Computed values

Within r2SCAN on r2SCAN+rVV10 geometries, a Hf atom (in C3H7Cl2HfO; bonded to O and 2 Cl, and to 2 O of the surface) of the adsorbed product of the step O-HfCl3* + iPrOH → O-HfCl2(OiPr)* + HCl (earlier: HfCl4 binds at O-H and loses Cl as HCl) on silanol-terminated SiO2 (α-cristobalite, (101) face) with 4.9 single ≡Si–OH sites per nm² (at a coverage of 0.61/nm²) (remark: the product may have lower forms) is found to have a Bader charge of Hf (ground state) of 2.50 e, a Bader charge of Hf (with the core hole, counting its charge) of 2.60 e and an adsorbate's gain of Bader electrons with the core hole (which overstates the charge transfer) of 0.27.